{"formula": "Sb2TeSe2", "sg": "R3m", "case": "hole carriers", "xc": "PBEsol on HSE06 bands with spin–orbit coupling", "remark": "The mobility isn't shown to be converged with the carriers' mesh of wavevectors; Its two meshes differ by a factor of 1.5 or more, so the mobility and what follows from it may be far off; The power factor isn't converged with the carriers' mesh of wavevectors", "effective DOS N_eff (T = 300 K) [×10¹⁹ per cm³]": 0.65, "S (model, 1e18 cm⁻³, 300 K) [μV/K]": 310, "calculated maximum power factor S²σ at T = 300 K [μW/(cm K²)]": 9.8, "high-frequency dielectric constant ε∞": 26.2, "static dielectric constant": 87.7, "highest phonon energy ħω_max [meV]": 24}
{"formula": "rhombohedral perovskite BiAlO3", "case": "n-type conduction", "xc": "PBEsol on HSE06 bands with spin–orbit coupling", "remark": "The mobility isn't shown to be converged with the carriers' mesh of wavevectors; The power factor isn't converged with the carriers' mesh of wavevectors", "effective DOS N_eff (T = 300 K) [×10¹⁹ per cm³]": 3.6, "S (model, 1e18 cm⁻³, 300 K) [μV/K]": -440, "calculated maximum power factor S²σ at T = 300 K [μW/(cm K²)]": 7.1, "high-frequency dielectric constant ε∞": 5.20, "static dielectric constant": 37.9, "highest phonon energy ħω_max [meV]": 90}
{"formula": "MgB4", "sg": "Pnma", "case": "n-type conduction", "xc": "PBEsol on HSE06 bands", "remark": "The mobility isn't shown to be converged with the carriers' mesh of wavevectors; The power factor isn't converged with the carriers' mesh of wavevectors", "effective DOS N_eff (T = 300 K) [×10¹⁹ per cm³]": 5.9, "S (model, 1e18 cm⁻³, 300 K) [μV/K]": -520, "calculated maximum power factor S²σ at T = 300 K [μW/(cm K²)]": 23, "high-frequency dielectric constant ε∞": 10.8, "static dielectric constant": 22.0, "highest phonon energy ħω_max [meV]": 141}
{"formula": "wurtzite-derived Zn2PN3", "case": "hole carriers", "xc": "PBEsol on HSE06 bands", "remark": "Along at least one direction, the mobility isn't converged", "effective DOS N_eff (T = 300 K) [×10¹⁹ per cm³]": 4.8, "S (model, 1e18 cm⁻³, 300 K) [μV/K]": 500, "calculated maximum power factor S²σ at T = 300 K [μW/(cm K²)]": 15, "high-frequency dielectric constant ε∞": 4.80, "static dielectric constant": 10.4, "highest phonon energy ħω_max [meV]": 137}
{"formula": "ZrSe3", "sg": "P21/m", "case": "n-type conduction", "xc": "PBEsol on HSE06 bands", "remark": "Along at least one direction, the mobility isn't converged", "effective DOS N_eff (T = 300 K) [×10¹⁹ per cm³]": 2.7, "S (model, 1e18 cm⁻³, 300 K) [μV/K]": -460, "calculated maximum power factor S²σ at T = 300 K [μW/(cm K²)]": 7.5, "high-frequency dielectric constant ε∞": 9.40, "static dielectric constant": 13.1, "highest phonon energy ħω_max [meV]": 39}